According to PET-OMat-S (machine-learned potential), a neutral V vacancy in Ta3VN4 (P-6m2) (32-atom cell, from the pure elements) has a formation energy of 3.17 eV.
At the DFT (r2SCAN) level, an Au-for-Ir substitution in CoIrSi₄ (P4/mmm, #123) (site fraction 1/4) shows a density of states within about 0.4 eV of the Fermi level of 0.262 states/eV per atom.
At the DFT-PBEsol level, a (112̄0)-oriented surface of Ta₂NbWC₄ (R3m, #160) (4.7-Å-thick slab) shows a density of states within about 0.2 eV of the Fermi level of 0.565 states/eV per atom.
According to DFT (r2SCAN), PdAl₅ (I4/mcm, #140) has a lattice constant a of 6.363 Å and a lattice constant c of 9.951 Å.
According to DFT (r2SCAN), a neutral Nb interstitial in Nb3SnS6 (P6322) (40-atom cell, from the pure elements) has a formation energy of 1.03 eV.
At the DFT-PBEsol level, a neutral Ga vacancy (site 6 of 7) in Ga₇P₆Sb (R3m, #160) (periodic cell with 42 atoms) shows a calculated gap between filled and empty levels of 0.000 eV.
At the hybrid DFT (HSE06) level, a (100)-oriented surface of W₃Si₄ (I4/mmm, #139) (4.8-Å-thick slab) shows a calculated band gap of 0.00 eV.
According to DFT (r2SCAN), the (10-11) surface of Cs2Sb2Al2O7 (P-3m1) (8.7 Å film) has an electron affinity of 2.37 eV.
According to DFT (r2SCAN), Si substituting for Sb (next to 3 Al and 1 Ga) in Ga3Al5As6Sb2 (Cm) (1 in 6) has a substitution energy of 0.77 eV.
According to hybrid DFT (HSE06), Rb2CdF2Cl2 (I4/mmm) has a lattice constant a of 4.616 Å, a lattice constant c of 16.06 Å, a density of 3.807 g/cm³, a mean distance to the nearest neighbour of 2.602 Å and a shortest distance between two atoms of 2.308 Å.
According to PET-OMat-S+D3(BJ) (machine-learned potential), ordered SiS₀.₅Se₁.₅ (Cm, #8) has a formation energy of -0.47 eV/atom.
According to DFT-PBEsol, a (110)-oriented surface of RhPdZnAl (P4mm, #99) (10.7-Å-thick slab) has a density of states within about 0.2 eV of the Fermi level of 0.320 states/eV per atom.
According to DFT-PBEsol, a (100)-oriented surface of Pd₆CuZn₂ (Fmmm, #69) (6.0-Å-thick slab) has a work function of 5.09 eV.
At the hybrid DFT (HSE06) level, the (10-11) surface of W7Cr6 (R-3m) (8.2 Å film) shows a work function of 4.50 eV.
According to r2SCAN+D3(BJ)-ATM, a (100)-oriented surface of BaAgGa₃ (I4mm, #107) (9.0-Å-thick slab) has a surface energy of 0.87 J/m2.
According to hybrid DFT (HSE06), a neutral Sc vacancy in ScHf₂Ga₉ (P4/mmm, #123) (48-atom host supercell, chemical potentials taken from the elemental phases) (remark: doubtful: it includes the strain energy of another functional's geometry) has a formation energy of 2.12 eV.
According to MS-PBEl, a (001) film of Sc2Ti2CBi2 (about 15 Å thick (on the ordered crystal's own axes), with Hf for the outermost Sc) has a density of states within about 0.2 eV of the Fermi level of 0.653 states/eV per atom.
According to DFT (LDA), Sn₂Si₉C (P3m1, #156) has a density of states within about 0.4 eV of the Fermi level of 0.149 states/eV per atom.
According to HISS+SOC, HfAuAg (P4/nmm, #129) has a calculated band gap of 0.00 eV.
According to DFT (r2SCAN), Y₂PtTe (R3m, #160) has a density of states within about 0.2 eV of the Fermi level of 0.294 states/eV per atom and a mean Fermi velocity of 3.551 10⁵ m/s.
At the r2SCAN+D3(BJ) level, a sheet of Ta2Cr2O11 (R-3m) (1 layer) shows a calculated band gap of 2.27 eV.
According to B3LYP, Cd₂Zn₂Hg₂S₅Te (P1, #1) has a calculated band gap of 1.88 eV.
At the SevenNet-l3i5 (machine-learned potential) level, a (100)-oriented surface of InGa₂As₃ (C2, #5) (6.1-Å-thick slab) shows a surface energy of 0.51 J/m2.
At the HSEsol level, a Pb-for-Ta substitution in ordered Ta₀.₅Nb₀.₅Ru₃ (I4/mmm, #139) (site fraction 1/4) shows a density of states within about 0.4 eV of the Fermi level of 0.871 states/eV per atom.
According to DFT-PBEsol, Au₂InSn (Pmmn, #59) has an elastic Debye temperature of 163.4 K.
According to DFT (LDA), a nanosheet of ordered MoSe₀.₅Te₁.₅ (C2/m, #12) (thickness 1 layer) (remark: doubtful: it includes the strain energy of another functional's geometry) has a formation energy of -0.34 eV/atom.
At the DFT (r2SCAN) level, a (112̄0)-oriented surface of ordered Ga₀.₈Al₀.₂As₀.₆Sb₀.₄ (R3m, #160) (6.2-Å-thick slab) shows an electron affinity of 4.71 eV.
At the B1WC level, Al₅GaAsP₅ (R3, #146) (remark: doubtful: it includes the strain energy of another functional's geometry) shows an energy of mixing from Ga6AsP5 and Al6AsP5 in the R3 structure of 3.442 meV/atom.
At the SOGGA level, the (11-20) surface of LaRhGa (P63/mmc) (8.7 Å film) (remark: doubtful: it includes the strain energy of another functional's geometry) shows a surface energy of 1.30 J/m2.
At the HSEsol level, ordered Sn₀.₅Ge₀.₅Bi₂Te₄ (P2/m, #10) shows a calculated band gap of 0.79 eV.
At the hybrid DFT (HSE06) level, the neutral Cu self-interstitial in Cu₂HgSnS₂Te₂ (C2, #5) (32-atom host supercell, chemical potentials taken from the elemental phases) (remark: doubtful: it includes the strain energy of another functional's geometry) shows a formation energy of 1.29 eV.
At the DFT (r2SCAN) level, Zr2TiMoC4 (C2/m) shows a lattice constant a of 10.60 Å, a lattice constant b of 3.194 Å and a lattice constant c of 5.532 Å.